Simulation summary

Zr2SnS6 [C2/m, #12] / r2SCAN+rVV10 / energy of formation -1.2 eV/atom
TcAg2Zn [P-31m, #162] / DFT (r2SCAN) / density 10.09 g/cm³ / energy above competing phases 44 meV/atom
Ta [Im-3m] / DFT (r2SCAN) / energy of formation 0.0 eV/atom
MnCr2VTe6 [P-31m, #162] / DFT (r2SCAN) / bulk modulus 49 GPa
AlCrO3 [R-3, #148], (2-1-13) facet / r2SCAN+U / surface energy 2.1 J/m2
Li3ScP2 [P-3m1], (0001) surface / DFT (r2SCAN) / ionization energy 2.9 eV
Cs6MgGe6Si2 [Pbca, #61] / hybrid DFT (HSE06) / volume 43 Å³/atom
Li4CoFeS4 [Pc, #7] / DFT (r2SCAN) / energy of formation -1.0 eV/atom